When acac* + NH3* → Hacac* + NH2* on Mo(111) (Hacac: acetylacetone (enol), acac: acetylacetonate) is calculated with harmonic transition-state theory on r²SCAN+rVV10//rev-vdW-DF2 (remark: the same calculation in rev-vdW-DF2 missed its lab check on barriers), the log10(k_f/s⁻¹) at 200 °C, per site at unit coverages is 1.2, the log10(k_f/s⁻¹) at 300 °C, per site at unit coverages is 3.0, the log10(k_f/s⁻¹) at 400 °C, per site at unit coverages is 4.3 and the log10 k_b (s⁻¹ per site, unit coverages) at 300 °C is 6.9.
When the reaction Rh(EtCp)(cod)* + H* → Rh(cod)* + EtCpH* on Rh(111) (EtCpH: 1-ethylcyclopentadiene, cod: 1,5-cyclooctadiene) is calculated with harmonic transition-state theory on rev-vdW-DF2 (remark: this method missed its lab check on barriers; only an estimate, as no saddle converged; further bonds break past the saddle), the log10(k_f/s⁻¹) at 200 °C, per site at unit coverages is 3.0, the log10(k_f/s⁻¹) at 300 °C, per site at unit coverages is 4.6, the log10(k_f/s⁻¹) at 400 °C, per site at unit coverages is 5.8 and the log10 k_b (s⁻¹ per site, unit coverages) at 300 °C is -7.4.
We ran harmonic transition-state theory on rev-vdW-DF2 on H2(ads) → 2 H(ads) on Ru(0001) covered with 3.9 C2H5 nm⁻² (supercell area of 1.02 nm²) (remark: this method missed its lab check on clean surfaces' barriers; an adsorbed state may be short-lived) and found that its decadic logarithm of the forward rate coefficient in s⁻¹ at 200 °C is 11.3, its decadic logarithm of the forward rate coefficient in s⁻¹ at 300 °C is 11.7 and its decadic logarithm of the forward rate coefficient in s⁻¹ at 400 °C is 12.0.
We ran harmonic transition-state theory on RPBE//rev-vdW-DF2 on the step in which adsorbed CHCHCHCCHO and adsorbed O react to give adsorbed CCHCHCCHO and adsorbed OH on Ir(111) and found that its log10(k_f/s⁻¹) at 200 °C, per site at unit coverages is -1.0, its log10(k_f/s⁻¹) at 300 °C, per site at unit coverages is 1.5, its log10(k_f/s⁻¹) at 400 °C, per site at unit coverages is 3.3 and its log10 k_b (s⁻¹ per site, unit coverages) at 300 °C is 3.3.